Formula & Space group & Theory & Result \\
\hline
Ba1 Ge2 Pd1 Pt1 & I-4m2, No. 119 & DFT-r2SCAN & volume 22 Å³/atom \\
Bi1 Cl6 K1 Na2 & R3, No. 146 & r²SCAN+rVV10 & electron effective mass 1.60 m_e \\